At the harmonic transition-state theory on r2SCAN+rVV10//rev-vdW-DF2 level, the reaction OOH* → OH* + O* on Ru(0001) (remark: the same calculation in rev-vdW-DF2 missed its lab check on barriers; a bond is so stretched that an adsorbate may be little more than its pieces; the path may not begin at the reactant's pose; no saddle was found on the path) shows a log10 of the forward rate coefficient in s⁻¹ at 200 °C of 12.9, a log10 of the forward rate coefficient in s⁻¹ at 300 °C of 13.0 and a log10 of the forward rate coefficient in s⁻¹ at 400 °C of 13.1.
At the harmonic transition-state theory on optB88-vdW//rev-vdW-DF2 level, the reaction MoH2Cp2* + H* → MoHCp2* + H2* on Mo(110) precovered with 4.6 H per nm² (1.75 nm² cell) (remark: the same calculation in rev-vdW-DF2 missed its lab check on clean surfaces' barriers; only an estimate, as no saddle converged; may be too fast, as any rise to the separated fragments isn't counted) shows a log10 of the forward rate coefficient in s⁻¹ per surface site at 200 °C, for unit coverages of the reactants of -11.1, a log10 of the forward rate coefficient in s⁻¹ per surface site at 300 °C, for unit coverages of the reactants of -6.9 and a log10 of the forward rate coefficient in s⁻¹ per surface site at 400 °C, for unit coverages of the reactants of -3.9.